{"formula": "orthorhombic Zn2MgO3", "sg": "No. 31", "case": "v_Mg^0 center, 48-atom cell", "xc": "DFT (PBEsol)", "remark": "doubtful: the moment doesn't fit the electron count, so bands are partly filled on this k-mesh", "total magnetization of the cell [μ_B]": 1.8, "maximum site-projected spin moment [μ_B]": 0.237}
{"formula": "monoclinic VHf4S8Se2", "sg": "No. 8", "xc": "r2SCAN+D3(BJ)", "volume [Å3/atom]": 22.1}
{"formula": "monoclinic NbGdSr2O6", "sg": "No. 14", "xc": "DFT (r2SCAN)", "bulk modulus B0 [GPa]": 144}
{"formula": "monoclinic Ga4In8Sb5P7", "sg": "No. 5", "xc": "DFT (r2SCAN)", "average distance between P and its 4 nearest neighbours [angstrom]": 2.531, "average distance between Sb and its 4 nearest neighbours [angstrom]": 2.734}